Relaxed structures from a DFT study of Cu on Al's site at the P core of the 30° Shockley partial in AlP (F-43m)

They can include metastable forms and reference structures, such as a clean host or a free molecule. Learned potentials proposed many of the starting structures, and made any amorphous part.

The defect in the dipole's cell (Al287CuP288, net moment 2 μB), relaxed in r2SCAN:
576
Lattice="20.7067 -18.9869 0.9243 19.6401 18.9869 -0.847 0 0 15.4947" pbc="T T T"
P 12.065 9.079 -0.362
Al 27.719 9.906 -0.31
P 16.599 5.924 -0.198
P 23.315 5.908 -0.168
Al 18.841 6.704 -0.166
Al 25.541 6.704 -0.22
P 18.813 9.074 -0.182
P 25.506 9.059 -0.226
Al 14.317 9.865 -0.249
Al 21.053 9.858 -0.176
P 14.343 12.244 -0.229
Al 16.596 13.029 -0.154
Al 23.296 13.007 -0.171
P 21.158 2.751 -0.086
Al 23.383 3.544 -0.107
Al 16.668 3.556 -0.131
P 21.056 12.229 -0.143
P 16.659 15.404 -0.071
P 23.32 15.381 -0.097
Al 14.699 0.403 0.041
Al 21.279 0.384 0.034
Al 18.914 16.205 -0.047
P 12.542 -0.442 0.131
Al 25.944 -2.765 0.226
Al 12.546 -2.824 0.282
P 28.294 -6.71 0.373
Cu 10.358 -6.111 0.419
P 30.562 -3.478 0.37
Al 30.539 -5.878 0.462
P 10.461 -3.85 0.503
P 8.159 -6.767 0.594
Al 5.908 -2.819 0.69
Al 32.832 -2.722 0.786
P 5.939 -0.429 0.819
Al 3.786 0.417 0.921
P 39.796 -0.404 1.015
Al 37.577 0.4 1.071
P 32.994 -0.361 1.15
P 4.092 2.776 1.158
Al 6.371 3.537 1.224
P 6.421 5.913 1.325
Al 33.309 3.638 1.408
P 33.345 5.997 1.442
Al 8.681 6.679 1.5
P 9.265 -0.626 1.622
P 11.029 2.707 1.611
P 31.086 2.925 1.569
P 13.213 5.915 1.649
Al 28.881 6.782 1.598
P 28.857 9.131 1.606
Al 10.94 9.893 1.554
Al 13.268 3.541 1.723
P 26.674 5.93 1.708
Al 15.461 6.704 1.725
P 15.446 9.079 1.7
Al 24.4 9.857 1.716
P 17.799 2.761 1.828
P 24.512 2.756 1.833
Al 20.033 3.546 1.841
Al 26.728 3.563 1.772
P 19.965 5.915 1.779
Al 22.199 6.702 1.769
P 22.166 9.069 1.758
Al 17.692 9.864 1.752
P 17.707 12.238 1.784
P 24.394 12.222 1.756
Al 19.952 13.026 1.802
P 29.008 -0.42 1.868
P 20.005 15.401 1.883
Al 22.249 16.198 1.862
P 15.729 -0.394 2.032
P 22.426 -0.409 1.975
Al 11.359 0.372 1.983
Al 17.948 0.396 1.986
Al 24.645 0.39 1.95
P 18.087 -16.214 2.115
Al 20.325 -15.416 2.082
P 20.33 -3.56 2.105
Al 15.857 -2.764 2.137
Al 22.562 -2.776 2.111
P 20.389 -13.044 2.16
Al 22.632 -12.258 2.171
Al 15.934 -12.221 2.216
P 15.933 -9.857 2.238
P 22.654 -9.884 2.199
Al 18.165 -9.079 2.199
Al 24.898 -9.101 2.244
P 18.147 -6.711 2.182
P 24.892 -6.727 2.217
Al 20.38 -5.93 2.169
P 13.649 -3.554 2.238
P 27.096 -3.562 2.197
Al 29.333 -2.739 2.236
Al 31.064 0.651 2.163
Al 11.428 -9.013 2.339
Al 13.627 -5.925 2.256
Al 27.135 -5.935 2.286
Al 9.26 -2.946 2.296
P 29.408 -9.916 2.382
P 31.668 -6.7 2.427
P 11.394 -6.645 2.38
Al 7 -6.016 2.485
Al 33.928 -5.939 2.623
P 7.018 -3.638 2.575
Al 7.258 0.373 2.624
P 33.983 -3.562 2.704
Al 36.254 -2.779 2.797
P 2.747 -0.41 2.865
Al 0.537 0.402 2.914
P 36.461 -0.41 2.989
Al 34.245 0.377 3.077
P 7.547 2.704 3.147
P 34.389 2.767 3.303
Al 32.229 6.786 3.392
Al 9.825 3.455 3.483
Al 30.031 3.693 3.544
P 9.818 5.852 3.465
P 29.993 6.038 3.526
P 12.064 9.078 3.512
Al 12.062 6.688 3.564
Al 25.555 6.718 3.649
P 25.525 9.084 3.645
Al 14.315 9.867 3.626
Al 27.753 9.894 3.561
P 14.337 12.247 3.647
P 14.406 2.753 3.699
P 27.858 2.761 3.695
Al 16.654 3.543 3.746
P 16.593 5.914 3.677
P 23.327 5.918 3.705
Al 18.836 6.701 3.708
P 18.813 9.074 3.692
Al 21.054 9.863 3.697
P 21.063 12.237 3.731
Al 16.589 13.029 3.723
Al 23.302 13.025 3.699
Al 27.965 0.378 3.841
P 21.167 2.756 3.786
Al 23.391 3.55 3.763
P 16.645 15.404 3.81
P 23.363 15.404 3.772
Al 18.898 16.203 3.83
P 19.094 -0.403 3.917
P 25.748 -0.408 3.915
Al 14.538 0.391 3.934
Al 21.31 0.389 3.903
P 21.432 -16.212 4.012
Al 23.683 -15.419 4.024
Al 19.207 -2.772 4.036
Al 16.974 -15.413 4.066
P 17.037 -13.039 4.136
P 23.751 -13.046 4.111
Al 19.271 -12.248 4.103
P 19.286 -9.876 4.132
Al 21.525 -9.092 4.132
P 21.512 -6.72 4.114
Al 17.022 -5.93 4.12
Al 23.752 -5.938 4.14
P 16.987 -3.561 4.068
P 23.702 -3.567 4.068
Al 25.938 -2.77 4.103
P 12.281 -0.408 4.053
Al 26.003 -12.264 4.175
P 26.034 -9.884 4.193
P 12.578 -9.843 4.246
Al 14.812 -9.074 4.184
P 14.795 -6.713 4.172
P 28.299 -6.704 4.245
P 30.575 -3.463 4.233
Al 12.492 -2.778 4.154
Al 28.285 -9.094 4.295
Al 10.305 -5.91 4.33
Al 30.544 -5.867 4.331
P 8.089 -6.732 4.45
P 10.258 -3.502 4.365
Al 5.973 -2.806 4.544
Al 32.868 -2.752 4.645
P 6.229 -0.424 4.643
Al 3.966 0.387 4.764
Al 31.128 0.651 4.768
P 39.749 -0.407 4.902
P 33.195 -0.424 5.047
Al 37.539 0.402 4.961
P 4.12 2.76 5.022
Al 6.385 3.533 5.079
P 6.428 5.912 5.186
Al 33.337 3.644 5.262
P 33.354 6.003 5.311
Al 8.684 6.681 5.367
Al 10.94 9.896 5.425
P 10.984 2.681 5.511
P 31.134 2.905 5.457
P 13.201 5.898 5.526
Al 28.881 6.774 5.48
P 28.867 9.126 5.489
Al 13.244 3.518 5.607
Al 26.726 3.562 5.617
P 26.672 5.931 5.58
Al 15.453 6.695 5.599
Al 22.201 6.702 5.639
P 15.442 9.071 5.572
P 22.168 9.07 5.63
Al 17.69 9.859 5.625
Al 24.402 9.854 5.59
P 24.388 12.221 5.629
P 17.802 2.759 5.697
P 24.51 2.757 5.705
Al 20.035 3.546 5.71
P 19.967 5.915 5.65
P 17.708 12.234 5.655
Al 19.951 13.026 5.673
P 20.01 15.401 5.747
Al 22.251 16.206 5.721
P 15.741 -0.406 5.842
P 29.195 -0.353 5.778
Al 17.956 0.393 5.827
Al 24.634 0.39 5.836
P 22.418 -0.409 5.862
P 18.078 -16.211 5.988
Al 20.317 -15.413 5.956
P 20.387 -13.04 6.033
Al 22.628 -12.249 6.045
Al 20.383 -5.931 6.046
P 20.331 -3.561 5.987
Al 15.852 -2.776 5.991
Al 22.562 -2.776 5.988
Al 15.943 -12.22 6.087
P 15.937 -9.857 6.114
P 22.655 -9.876 6.072
Al 18.17 -9.079 6.073
Al 24.902 -9.093 6.119
P 18.149 -6.711 6.06
P 24.902 -6.716 6.09
Al 13.676 -5.949 6.116
P 13.638 -3.579 6.066
P 27.123 -3.541 6.066
Al 29.365 -2.701 6.102
Al 11.236 0.368 6.07
Al 11.466 -9.101 6.205
P 11.454 -6.747 6.214
Al 27.147 -5.92 6.157
P 29.409 -9.914 6.253
P 31.666 -6.697 6.3
Al 6.978 -5.994 6.405
Al 9.197 -2.894 6.417
Al 33.926 -5.941 6.506
P 6.976 -3.631 6.49
P 33.977 -3.563 6.597
Al 36.247 -2.775 6.682
P 2.774 -0.4 6.671
Al 0.558 0.403 6.746
Al 7.119 0.409 6.717
P 36.436 -0.402 6.903
Al 34.231 0.436 6.991
P 7.503 2.749 7.043
P 9.207 -0.584 7.095
P 34.399 2.802 7.184
P 9.81 5.867 7.341
Al 32.237 6.77 7.27
Al 9.8 3.475 7.372
Al 30.01 3.642 7.389
P 30.004 5.998 7.398
Al 12.059 6.691 7.438
P 12.064 9.08 7.384
Al 27.744 9.875 7.441
P 16.598 5.922 7.549
Al 25.548 6.707 7.522
P 25.518 9.072 7.519
Al 14.318 9.862 7.499
P 14.345 12.24 7.52
P 14.429 2.755 7.568
P 27.832 2.785 7.566
Al 23.386 3.548 7.634
Al 16.666 3.554 7.615
P 23.32 5.915 7.578
Al 18.84 6.704 7.58
P 18.813 9.074 7.565
Al 21.053 9.86 7.57
P 21.053 12.231 7.605
Al 16.597 13.027 7.595
Al 23.288 13.015 7.578
Al 28.008 0.428 7.666
P 21.16 2.754 7.66
P 16.663 15.402 7.678
P 23.31 15.387 7.651
Al 18.918 16.205 7.703
P 19.056 -0.401 7.795
P 25.795 -0.399 7.773
Al 14.693 0.398 7.788
Al 21.282 0.386 7.779
P 21.438 -16.211 7.877
Al 16.991 -15.405 7.946
Al 23.69 -15.419 7.885
P 16.965 -3.556 7.942
P 23.714 -3.561 7.94
Al 19.192 -2.77 7.909
P 12.532 -0.448 7.879
P 17.042 -13.033 8.012
P 23.754 -13.045 7.976
Al 26.007 -12.272 8.044
Al 19.276 -12.245 7.979
P 19.291 -9.873 8.006
Al 21.53 -9.089 8.007
P 21.52 -6.717 7.987
Al 17.022 -5.928 7.998
Al 23.76 -5.933 8.012
Al 12.556 -2.826 8.025
Al 25.952 -2.765 7.968
P 12.582 -9.857 8.144
P 26.035 -9.89 8.065
Al 14.815 -9.079 8.063
P 14.794 -6.712 8.057
P 28.295 -6.707 8.119
P 30.561 -3.473 8.113
Al 28.284 -9.099 8.168
Al 10.359 -6.08 8.191
Al 30.54 -5.876 8.207
P 10.396 -3.753 8.211
P 8.098 -6.76 8.322
Al 5.888 -2.801 8.437
Al 32.835 -2.75 8.525
P 5.934 -0.415 8.569
Al 3.778 0.423 8.67
P 39.812 -0.405 8.769
Al 37.597 0.402 8.824
P 33.044 -0.378 8.894
P 4.087 2.781 8.905
Al 6.365 3.545 8.973
Al 33.344 3.642 9.149
P 6.419 5.92 9.073
P 33.353 5.993 9.193
Al 8.68 6.68 9.248
P 31.107 2.939 9.341
Al 28.881 6.772 9.343
Al 10.94 9.891 9.3
P 9.255 -0.599 9.371
P 11.029 2.71 9.358
P 13.213 5.916 9.396
P 15.446 9.078 9.448
P 28.87 9.123 9.362
Al 13.268 3.542 9.471
Al 26.719 3.567 9.507
P 19.964 5.915 9.525
P 26.671 5.933 9.455
Al 15.462 6.703 9.473
Al 22.199 6.703 9.515
P 22.169 9.072 9.503
Al 17.693 9.863 9.5
Al 24.403 9.858 9.467
P 17.709 12.237 9.533
P 24.397 12.225 9.497
P 17.796 2.759 9.574
P 24.508 2.757 9.577
Al 20.03 3.546 9.585
Al 19.953 13.026 9.553
P 20.007 15.4 9.634
Al 22.25 16.2 9.618
P 22.427 -0.408 9.72
P 29.049 -0.408 9.67
Al 11.36 0.378 9.736
Al 17.942 0.393 9.731
Al 24.645 0.391 9.69
Al 31.11 0.654 9.728
Al 20.331 -15.413 9.83
P 15.723 -0.401 9.778
P 18.095 -16.211 9.864
P 20.391 -13.041 9.908
Al 22.634 -12.256 9.919
P 22.655 -9.881 9.947
Al 18.172 -9.08 9.947
P 18.156 -6.712 9.931
Al 20.388 -5.93 9.917
P 20.332 -3.56 9.852
P 27.105 -3.555 9.944
Al 15.851 -2.772 9.883
Al 22.564 -2.775 9.857
Al 15.944 -12.223 9.963
P 15.941 -9.861 9.99
Al 24.9 -9.099 9.992
P 24.896 -6.723 9.965
Al 13.676 -5.948 10.011
Al 27.14 -5.932 10.033
P 13.637 -3.574 9.981
Al 29.349 -2.754 9.993
P 29.407 -9.915 10.13
Al 11.472 -9.103 10.116
P 11.458 -6.749 10.136
Al 9.232 -2.908 10.072
P 31.668 -6.701 10.174
Al 6.989 -5.987 10.279
P 7.002 -3.62 10.323
Al 33.929 -5.946 10.372
Al 7.247 0.384 10.381
P 33.985 -3.567 10.452
Al 36.259 -2.787 10.545
P 2.751 -0.409 10.619
P 36.469 -0.415 10.74
Al 0.542 0.403 10.669
Al 34.274 0.4 10.816
P 7.544 2.711 10.895
P 34.405 2.778 11.055
Al 9.826 3.453 11.233
P 9.818 5.851 11.213
Al 32.24 6.77 11.152
Al 29.998 3.707 11.29
P 29.993 6.042 11.276
Al 12.062 6.686 11.312
P 12.064 9.077 11.26
Al 27.753 9.892 11.317
P 14.405 2.75 11.445
P 27.836 2.775 11.444
P 16.592 5.913 11.424
Al 25.549 6.721 11.397
P 18.814 9.073 11.438
P 25.523 9.084 11.393
Al 14.315 9.865 11.374
Al 21.055 9.862 11.445
P 14.337 12.246 11.397
P 21.162 2.756 11.531
Al 16.654 3.541 11.494
Al 23.383 3.552 11.507
P 23.323 5.919 11.45
Al 18.836 6.7 11.456
P 21.069 12.236 11.477
Al 16.59 13.026 11.471
Al 23.311 13.023 11.456
P 23.37 15.402 11.525
Al 21.303 0.389 11.645
Al 27.932 0.403 11.598
P 16.646 15.402 11.56
Al 18.899 16.201 11.58
P 19.089 -0.404 11.661
P 25.736 -0.411 11.66
Al 14.537 0.387 11.684
P 21.433 -16.21 11.763
Al 16.993 -15.407 11.817
Al 23.684 -15.418 11.776
P 16.983 -3.562 11.813
P 23.702 -3.567 11.815
Al 19.204 -2.773 11.781
P 12.281 -0.416 11.798
P 17.039 -13.034 11.889
P 23.751 -13.045 11.86
Al 26.002 -12.265 11.927
Al 19.275 -12.245 11.853
P 19.287 -9.874 11.883
P 26.033 -9.885 11.942
Al 14.818 -9.079 11.938
Al 21.526 -9.091 11.881
P 14.811 -6.718 11.931
P 21.512 -6.719 11.864
Al 17.03 -5.932 11.87
Al 23.753 -5.938 11.889
Al 12.493 -2.787 11.909
Al 25.939 -2.774 11.851
P 12.594 -9.871 12.03
Al 28.284 -9.097 12.044
P 28.296 -6.706 11.994
P 30.571 -3.478 11.989
Al 10.332 -5.948 12.082
Al 30.543 -5.883 12.083
P 10.266 -3.531 12.098
P 8.1 -6.738 12.198
Al 5.983 -2.812 12.319
Al 32.857 -2.77 12.387
P 6.232 -0.429 12.398
Al 3.97 0.385 12.519
P 33.149 -0.414 12.746
P 39.747 -0.408 12.653
Al 37.538 0.404 12.716
Al 31.087 0.657 12.697
P 4.122 2.758 12.771
Al 6.388 3.527 12.834
P 6.43 5.907 12.937
Al 33.349 3.646 13.017
P 33.351 5.999 13.075
Al 8.685 6.678 13.116
P 31.123 2.925 13.191
Al 28.873 6.792 13.229
P 28.862 9.136 13.241
Al 10.941 9.892 13.174
P 10.983 2.672 13.259
P 13.201 5.895 13.274
P 26.666 5.938 13.327
Al 15.453 6.693 13.346
P 15.443 9.07 13.319
Al 24.399 9.853 13.344
P 17.802 2.759 13.445
P 24.498 2.758 13.449
Al 13.243 3.514 13.355
Al 26.707 3.574 13.373
P 19.965 5.914 13.398
Al 22.199 6.7 13.389
P 22.165 9.067 13.377
Al 17.691 9.858 13.373
P 17.71 12.233 13.403
P 24.4 12.216 13.377
Al 19.955 13.024 13.421
P 29.147 -0.372 13.523
Al 20.035 3.546 13.459
P 20.012 15.399 13.496
Al 22.256 16.201 13.474
P 15.743 -0.405 13.588
P 22.403 -0.412 13.603
Al 17.956 0.393 13.574
Al 24.612 0.392 13.58
P 18.08 -16.211 13.742
Al 20.32 -15.412 13.708
P 20.327 -3.562 13.732
Al 15.848 -2.776 13.738
Al 22.557 -2.778 13.735
P 20.386 -13.04 13.783
Al 15.94 -12.217 13.841
Al 22.628 -12.249 13.795
P 22.655 -9.876 13.821
Al 18.166 -9.078 13.825
P 18.146 -6.71 13.815
P 24.899 -6.718 13.839
Al 20.379 -5.932 13.796
P 13.641 -3.577 13.816
P 27.117 -3.543 13.817
Al 11.235 0.354 13.821
P 15.934 -9.855 13.873
Al 24.901 -9.095 13.868
Al 13.632 -5.955 13.856
Al 27.145 -5.924 13.909
Al 29.364 -2.729 13.864
P 29.409 -9.916 14.001
Al 11.448 -9.037 13.955
P 11.429 -6.704 13.978
P 31.666 -6.702 14.05
Al 7.016 -6.034 14.203
P 7.002 -3.661 14.245
Al 9.249 -2.982 14.206
Al 33.924 -5.935 14.253
P 33.969 -3.554 14.346
Al 36.242 -2.775 14.428
P 2.773 -0.404 14.421
Al 0.558 0.401 14.496
Al 7.141 0.383 14.469
P 36.401 -0.399 14.638
P 9.222 -0.64 14.838
Al 34.186 0.434 14.756
P 7.513 2.731 14.791
P 34.388 2.798 14.939
Al 32.223 6.798 15.027
Al 9.804 3.47 15.119
P 9.811 5.863 15.088
P 29.996 6.009 15.138
Al 29.992 3.655 15.153
Al 12.059 6.69 15.186
P 14.433 2.759 15.316
P 27.817 2.787 15.305
Al 27.966 0.43 15.425
P 19.055 -0.402 15.543
P 25.761 -0.401 15.508
P 21.44 -16.213 15.627
Al 23.692 -15.421 15.635
Al 16.982 -15.406 15.696
P 23.754 -13.048 15.724
Al 19.273 -12.246 15.729
P 21.515 -6.719 15.737
Al 17.001 -5.927 15.747
P 16.964 -3.555 15.689
P 23.707 -3.563 15.687
Al 19.189 -2.771 15.656
P 17.038 -13.034 15.763
Al 26.008 -12.275 15.793
P 19.289 -9.875 15.756
P 26.035 -9.893 15.813
Al 14.796 -9.061 15.814
Al 21.527 -9.091 15.756
P 14.77 -6.697 15.806
Al 23.755 -5.935 15.762
P 12.56 -9.826 15.892
Al 28.283 -9.101 15.916
